(021) orthorhombic ordered Cd0.75Zn0.25O surface (space group Cmmm) by r²SCAN => ionization energy 4.81 eV